Computed values

According to PBEsol, WGe2 [P6_222, No. 180] has a formation energy of 0.04 eV per atom. According to PBEsol, Ca2LaCu4Ga2 [C2/m, No. 12] has a formation energy of -0.30 eV per atom. At the GAM level, Fe2Pd3Pt3 [Fmmm, No. 69] (remark: not the ground state) shows a formation energy of -0.18 eV per atom. According to PET-MAD-S 1.6 (machine-learned potential), Y3C2 [P-3m1, No. 164] has a formation energy of -0.45 eV per atom. According to r²SCAN, La2Ru2Ga [C2/c, No. 15] has a formation energy of -0.44 eV per atom. According to AM05, Mn5PtC2 [Immm, No. 71] (remark: doubtful: it includes the strain energy of another functional's geometry) has a formation energy of 0.06 eV per atom. According to r²SCAN, Sn4SbAs2 [I-42m, No. 121] has a formation energy of 0.01 eV per atom. At the r²SCAN level, Sc2MnGe2 [P4/mbm, No. 127] (remark: not the ground state) shows a formation energy of -0.76 eV per atom. According to r²SCAN+rVV10, LaNiGe [P6_3/mmc, No. 194] has a formation energy of -0.75 eV per atom. At the HSE06 level, Rh5NiAl4 [P4/mmm, No. 123] (remark: doubtful: it includes the strain energy of another functional's geometry) shows a formation energy of -1.13 eV per atom. According to r²SCAN, delta-phase Y4Zr3O12 has a formation energy of -3.82 eV per atom. At the r²SCAN+SOC level, Pd4AuIn [C2/m] (remark: doubtful: it includes the strain energy of another functional's geometry) shows a formation energy of -0.36 eV per atom. According to LDA, Ge2ZrF8 [C2/m] (remark: doubtful: it includes the strain energy of another functional's geometry) has a formation energy of -3.00 eV per atom. At the N12 level, Mg4Pt5Cu [P4/mmm, No. 123] (remark: doubtful: it includes the strain energy of another functional's geometry) shows a formation energy of -0.66 eV per atom. At the rVV10 level, ordered MoSSe0.5Te0.5 [R3m, No. 160] shows a formation energy of -0.64 eV per atom. At the PET-OMAD-S (machine-learned potential) level, ordered CuS0.5Te0.5 [I-42d, No. 122] shows a formation energy of -0.10 eV per atom.